Calculated properties

ScMn2Ga5 (I4/mmm, no. 139); DFT (r2SCAN); second-order elastic constant C11 172 GPa; second-order elastic constant C12 39.1 GPa; second-order elastic constant C13 49.4 GPa; second-order elastic constant C33 171 GPa; second-order elastic constant C44 63.1 GPa; second-order elastic constant C66 68.8 GPa
Ta3O2 (Aem2, no. 39); DFT (r2SCAN); second-order elastic constant C11 394 GPa; second-order elastic constant C12 119 GPa; second-order elastic constant C13 125 GPa; second-order elastic constant C22 381 GPa; second-order elastic constant C23 100 GPa; second-order elastic constant C33 366 GPa
Y2CoGeO6 (P21/c); r²SCAN+U; second-order elastic constant C46 -0.9 GPa
V12Ga3Sn (Pmmm); DFT (r2SCAN); second-order elastic constant C11 247 GPa; second-order elastic constant C12 74.9 GPa; second-order elastic constant C13 94.8 GPa; second-order elastic constant C22 230 GPa; second-order elastic constant C23 82.5 GPa; second-order elastic constant C33 234 GPa